{"compound": "bare amorphous InGaZnO4 substrate", "system": "Cl atom (bonded to 2 Zn of the surface) of reacted MoO2Cl2 (split into ClMoO2 (on Ga and O) and Cl (on Zn)), adsorption density 0.86 nm⁻²", "method": "PBEsol ΔSCF on r²SCAN+rVV10 geometries", "remark": "its lab check passed, but had no case like this; one small patch, and a learned potential made the glass; other products may be lower", "core-level Cl 2p3/2 binding energy (from the vacuum level of the adsorbate-free surface, calibrated to one measured line) [eV]": 204.62}
{"compound": "single N-for-O substitution in an amorphous oxide with cation composition In:Ga:Zn = 3:1:2", "system": "O site, first coordination shell in the undefected structure: 3 In at 2.08, 2.09, 2.12 Å", "method": "DD-PBE0", "remark": "a learned potential made the glass; not checked against measurements, and a related check on crystals missed; a single hole may be bound too weakly; one site in one model", "transition level below conduction band (+1/0) [eV]": 1.29, "transition level below conduction band (0/-1) [eV]": 0.52, "transition level above valence band (+1/0) [eV]": 1.64, "transition level above valence band (0/-1) [eV]": 2.42}
{"compound": "Rh", "space_group": "Fm-3m", "system": "interstitial F, under 1 bar of F2, if no compound forms", "method": "RPBE on rescaled r²SCAN geometries", "remark": "not checked against measurements", "log10 of the solubility in F atoms per host atom (100 °C)": -42.8, "log10 of the solubility in F atoms per host atom (400 °C)": -25.7, "log10 of the solubility in F atoms per host atom (800 °C)": -17.7}
{"compound": "an O vacancy in amorphous In-Ga-Zn oxide (In:Ga:Zn = 1:1:4)", "system": "156-atom sample no. 2", "method": "DD-PBE0 + transition-state theory with r²SCAN prefactors", "remark": "a learned potential made the glass; not checked against measurements; corrected for the glass's own relaxation", "log10 of the defect's diffusivity in cm²/s (at 400 °C, Fermi level at the conduction band minimum, with trapping at charge 0)": -11.0}
{"compound": "4H-silicon carbide", "system": "Cl at the C position paired with a C monovacancy, hh configuration (hexagonal C site + hexagonal C site), total magnetic moment 1 μB for q = 0 and 0 μB for q = -1", "method": "r2SCAN", "remark": "such values missed their lab check", "emission width at 0 K (hole capture at charge -1) [eV]": 0.47}
{"compound": "gas-phase reaction SiH2(NH2Me) → SiH2 + MeNH2", "method": "r²SCAN-D4//PBE0-D3(BJ)", "remark": "not checked against measurements", "bond dissociation enthalpy at 298 K [kJ/mol]": 142.3}
{"compound": "gas-phase dissociative ionization e⁻ + Mo(CO)4(NMe3) → Mo(CO)4 + NMe3⁺ + 2 e⁻", "method": "B2GP-PLYP-D3(BJ)//ωB97X-D3(BJ)", "remark": "not checked against measurements", "thermochemical threshold energy at 0 K [eV]": 9.34}
{"compound": "monoclinic hafnium oxide", "space_group": "P21/c", "system": "P at the O position, on O bonded to 3 Hf at 2.08 Å on average, magnetization 0 μB per cell at charge +1 and 1 μB per cell at charge 0", "method": "HSE06", "remark": "it has rearranged away from the named sites; one charge is never the lowest (negative U)", "transition level above valence band (+1/0) [eV]": 3.72, "transition level below conduction band (+1/0) [eV]": 2.00}
{"compound": "van der Waals stack of two oppositely oriented SnSe2 monolayers in the AbC AcB arrangement", "system": "-4% in-plane biaxial strain, sites labeled bottom to top, uppercase for anions and lowercase for cations", "method": "rev-vdW-DF2", "remark": "not checked against measurements; sensitive to the choice of valence shells", "interlayer spacing between the facing atomic planes [Å]": 3.032}
{"compound": "clean anatase TiO2(101) surface", "system": "O atom (bonded to Mo) of intact adsorbed MoO2Cl2, adsorption density 0.86 nm⁻²", "method": "HSE06 ΔSCF on r²SCAN+rVV10 geometries", "remark": "not checked against measurements; partly dissociated, with a bond stretched by over 18%", "core-level O 1s binding-energy shift (relative to O bonded to Mo in gaseous MoO2Cl2) [eV]": -1.61}
{"compound": "flat-layered hexagonal phase of ZnO, with out-of-plane buckling not allowed", "system": "εxx = εyy = -3% referred to the wurtzite phase's (0001) plane", "method": "r²SCAN+rVV10", "mean Bader charge of Zn [e]": 1.30, "mean Bader charge of O [e]": -1.30}
{"compound": "amorphous SiO2 with 4.1 OH per 100 Å² of surface", "system": "reaction [C4H9O3P]H* + Hf(MeCp)2Me(OMe) → [C4H9O3P]Hf(MeCp)2(OMe)* + CH4 (Hf(MeCp)2Me(OMe) = methoxo(methyl)bis(methylcyclopentadienyl)hafnium) at a full inhibitor layer of butylphosphonic acid (bound by BuPO3H2 + OH* → PC4H10O3* + H2O; 3.4 per nm²), supercell area 1.45 nm², p_gas = 10 Pa", "method": "transition-state theory on ωB97M-V//r²SCAN+rVV10", "remark": "not checked against measurements; from a constrained structure, not a true saddle; one patch of a glass that a learned potential made; the slab has a lower form; the top may be a constrained point on the way into the layer; with estimated vibrations", "Arrhenius activation energy of the reaction from the adsorbed state (250 °C) [eV]": 1.28, "log10 of the rate constant of the reaction from the adsorbed state in s⁻¹ (250 °C)": -1.1, "log10 of the reaction probability per collision (250 °C)": -10.9}
{"compound": "carbon-bridged OSG (SiCOH) with bridging CH2:O = 1:3 (model Si32C16O48H32)", "system": "reaction Si-C + H2 → Si-H + H-C of one molecule with one Si-C bond, a single typical 1.87 Å bond between the attacked Si (bound to 1 O, 3 C) and the leaving C (bound to 2 H, 2 Si, angles to the bond 109°, 110°, 116°)", "method": "r²SCAN+rVV10", "remark": "the glass is a bond-switching model", "zero-point correction to the energy of the molecule beside the bond before it reacts (relative to the free gas and the empty glass) [eV]": 0.06, "zero-point correction to the reaction energy (from the free gas and the empty glass) [eV]": 0.25}
{"compound": "cubic gallium antimonide", "system": "Te at the Sb position, charge state +1", "method": "r2SCAN", "on-site force constant of Te (in any direction) [eV/Å²]": 6.5}
{"compound": "amorphous In-Ga-Zn oxide (In:Ga:Zn = 3:1:1)", "system": "O atom (bonded to 2 In and 1 Ga; 2.74 Å from the defect) at an O vacancy holding one H (charge +1; as H on metal; the missing O was bonded to 3 In and 1 Ga; nearest metals Ga at 2.0 Å, In at 2.3 Å, In at 2.4 Å, In at 2.5 Å and In at 2.9 Å)", "method": "r2SCAN", "remark": "not checked against measurements; a learned potential made the glass; without the cell's charged background, about 0.2 eV higher per unit of positive charge; with the core hole its sign may differ", "initial-state O 1s binding-energy shift (relative to its element's mean in the defect-free film) [eV]": 0.22, "initial-state O 1s binding-energy shift (relative to the same atom without the defect) [eV]": 0.28}
{"compound": "fluorine incorporated in place of oxygen in an amorphous In-Ga-O network (In-to-Ga ratio of 2 to 1)", "system": "charge -1, as a fluoride ion, with two electrons trapped near it, with F bonded to Ga at 2.00 Å, In at 2.18 Å, In at 2.22 Å", "method": "r2SCAN", "remark": "a learned potential made the glass; in a larger cell the conduction band may take its electrons", "highest harmonic wavenumber of the defect's atoms, with the host held [cm-1]": 355, "Bader charge of that F [e]": -0.80}
{"compound": "Sm-substituted polar orthorhombic ZrO2 with Sm on 6.25% of cation sites and 1.56% of the O sites vacant to compensate it", "system": "σ = 0, Zr30Sm2O63 SQS (one configuration), homogeneous P reversal through P4_2/nmc", "method": "LDA", "remark": "the same calculation in r2SCAN+rVV10 missed its lab check; real films switch at far lower fields", "intrinsic coercive field from the path's steepest slope (forward) [MV/cm]": 8.2, "intrinsic coercive field from the path's steepest slope (backward) [MV/cm]": 7.4}
{"compound": "the aqueous equilibrium [Fe(H2O)6]³⁺ + NH2OH ⇌ [Fe(NH2OH)(H2O)5]³⁺ + H2O", "system": "ligand, in any protonation state: hydroxylamine", "method": "r²SCAN-D4/SMD//B3LYP-D4 with 12 explicit outer waters", "remark": "the same calculation in ωB97M-V/SMD missed its lab check; the method's mean absolute error on like measurements is 1.9 log units", "log10 of the binding constant at 25 °C": 6.4}
{"compound": "MoO + Cl⁻ channel of DEA to gaseous MoOCl", "method": "r²SCAN-D4//ωB97X-D3(BJ)", "remark": "not checked against measurements", "thermochemical threshold energy at 0 K [eV]": 1.15}
{"compound": "heterostructure of monolayer InSe on polar monolayer α-In2Se3", "system": "1×1 InSe overlayer on the sixfold side of a 1×1 polar layer strained to match it, polarization directed away from the overlayer", "method": "HSE06 on r²SCAN+rVV10 geometries", "remark": "not checked against measurements", "valence band maximum relative to the vacuum above (at 0.26 of the way from Γ to K) [eV]": -6.341, "share of the valence band maximum on layer 1 from the bottom [%]": 17, "share of the valence band maximum on layer 2 from the bottom [%]": 83, "conduction band minimum relative to the vacuum above (at Γ) [eV]": -5.243, "share of the conduction band minimum on layer 1 from the bottom [%]": 92, "share of the conduction band minimum on layer 2 from the bottom [%]": 8}
{"compound": "gaseous AuMe2⁺", "system": "singlet, cation of: dimethylgold", "method": "ωB97X-D3(BJ)", "Au-C distance (center to ligand) [Å]": 2.032, "C-Au-C angle [degrees]": 91}
{"compound": "Si(111), with one H on each top Si atom", "system": "Si atom (in C3H9Si; bonded to 3 C, and to Si of the surface) of the adsorbed product of the step Si-H* + SiMe3(NMe2) → Si-SiMe3* + HNMe2, coverage 0.87 per nm²", "method": "r²SCAN ΔSCF on r²SCAN+rVV10 geometries", "remark": "its lab check passed, but had no case like this; the product may have lower forms", "core-level Si 2p3/2 binding energy (from the vacuum level of the adsorbate-free surface, calibrated to one measured line) [eV]": 104.56, "core-level Si 2p3/2 binding-energy shift (relative to the substrate's own line) [eV]": 0.57, "initial-state part of the Si 2p3/2 shift (relative to the substrate's own line) [eV]": -0.39, "final-state (screening) part of the Si 2p3/2 shift (relative to the substrate's own line) [eV]": 0.96}
{"compound": "O at an interstitial site in amorphous In-Ga-Zn oxide (In:Ga:Zn = 1:3:2 at. ratio)", "system": "at a site where it rests at charge 0 as a peroxide ion, with O bonded to Zn at 1.98 Å, Zn at 2.07 Å, and O bonded to Ga at 1.85 Å, Ga at 2.13 Å", "method": "HSE06", "remark": "a learned potential made the glass; not checked against measurements, and a related check on crystals missed; a single hole may be bound too weakly; one site in one model; includes a lasting rearrangement of the glass", "transition level below conduction band (0/-1) [eV]": 0.90, "transition level below conduction band (-1/-2) [eV]": 1.39, "transition level above valence band (0/-1) [eV]": 2.04, "transition level above valence band (-1/-2) [eV]": 1.55}
{"compound": "gaseous AlMe3(CO)", "system": "name: carbonyltrimethylaluminium", "method": "CCSD(T)//ωB97X-D3(BJ)", "remark": "not checked against measurements", "vertical ionization energy [eV]": 9.61, "adiabatic ionization energy [eV]": 8.64, "adiabatic electron affinity [eV]": 0.51, "anion vertical detachment energy [eV]": 1.43}